Calculated properties

Formula, Symmetry, System, Theory, Remark, Result
LaRuIrB2, I-4m2, "Mn atom occupying a Ru lattice site, Mn doping level: 20%", DFT (r2SCAN), -, cell length a 3.934 Å; c lattice constant 10.14 Å; average distance from the dopant site to its 4 nearest neighbors 2.037 Å; per-atom volume change ΔV/V0 -0.774 %
Mn2Co8Al5In, P2/m, -, DFT (r2SCAN), -, density 7.240 g/cm3; average nearest-neighbour interatomic distance 2.441 Å; cell length a 7.055 Å; unit cell dimension b 4.050 Å; c lattice constant 7.082 Å; cell angle beta (conventional cell) 109.6 degrees
VFePtPd, I-4m2, "neutral Pt vacancy, 32-atom simulation cell, with respect to the elemental phases", BEEF-vdW, doubtful: it includes the strain energy of another functional's geometry, defect formation energy 2.4 eV
LaYAgCu, P4mm, "(110) facet, thickness t = 10.0 Å", HISS, -, theoretical band gap 0.0 eV